Computed values

MoW3O12 in Pm, +0.8% biaxial strain in the (001) plane; PET-MAD-S 1.6 (machine-learned potential) (remark: without LO-TO splitting); ω_max(Γ): 1001 cm⁻¹
V2Al in Fmmm; DFT (r2SCAN); total EPC strength λ: 0.540; electronic mean free path ℓ at 300 K: 4.370 nm
Fr2K2OI2 in I4/mmm; r²SCAN+D3(BJ)-ATM; atomic volume: 41 Å³/atom
La2Pd2PSbO2 in P4mm; DFT (r2SCAN); elastic tensor component C33: 89.27 GPa; elastic tensor component C44: 36.05 GPa; νH: 0.315; longitudinal wave speed cL in a polycrystal: 4.280 km s⁻¹; vt (polycrystal): 2.226 km s⁻¹; Debye temperature from elastic constants: 276.3 K